Computed values

| Compound | Theory | Remark | E_ad at the lower side of the step edge (isolated-atom reference, negative = stable) [eV] |
|---|---|---|---|
| a single Hf adatom at a close-packed step of Au(100) | r²SCAN+rVV10 | this method missed its lab check on metal adatoms; the adatom is metastable, as it's lower once it enters or rearranges the surface | -6.489 |
| single Ir adatom at an A step (with a square microfacet) of Os(0001) | r²SCAN+rVV10 | this method missed its lab check on metal adatoms | -7.915 |
| single Bi adatom at a close-packed step of Ag(100) | r²SCAN+rVV10 | this method missed its lab check on metal adatoms | -3.172 |
| single Zr adatom at a close-packed step of Nb(110) | RPBE | the same calculation in r2SCAN+rVV10 missed its lab check on metal adatoms; the slab's magnetism may be an artefact | -5.902 |
| single Pd adatom at a close-packed step of Ir(100) | RPBE | the same calculation in r2SCAN+rVV10 missed its lab check on metal adatoms | -3.694 |
| Al/Al(111), single adatom at an A-type step with alternating Al and Zn edge atoms | RPBE | the same calculation in r2SCAN+rVV10 missed its lab check on metal adatoms; the adatom is metastable, as it's lower once it enters or rearranges the surface; the added element's arrangement is assumed | -3.046 |